DFT results

Rh(111) (clean surface), surface Rh atom (bonded to 9 Rh, and to Hf of the adsorbate; level with the adsorbate-free surface's top heavy atom) beside the adsorbed product of the step Hf(NMe2)4 → Hf(NMe2)3* + NMe2*, adsorption density 1.01 nm⁻² by RPBE ΔSCF on r2SCAN+rVV10 geometries (remark: its lab check passed, but had no case like this; the product may have lower forms) -> rhodium 3d5/2 electron binding energy below the Fermi level after calibration against a single experimental peak 306.92 eV, Rh 3d5/2 core-level shift with respect to the substrate line -0.30 eV